First-principles data

Compound	Symmetry	Theory	Remark	Result
trigonal Ta$_2$VMnFe$_2$Sb$_3$	P3m1, no. 156	DFT-r2SCAN	-	cell volume per atom 17.5 Å³ per atom
ZrMo2O5	Pm-3n	DFT-r2SCAN	-	cell volume per atom 12.1 Å³ per atom
hexagonal sodium tungsten nitride NaWN$_2$	P6$_3$/mmc, no. 194	DFT-r2SCAN	the magnetic order is undecided	magnetization M 0.13 μ_B/atom
orthorhombic ordered Ba$_{0.75}$Ca$_{0.25}$O	Amm2, no. 38	AFQMC on cohesion (against r2SCAN)	-	AFQMC correction to E$_{coh}$ -0.12 eV/atom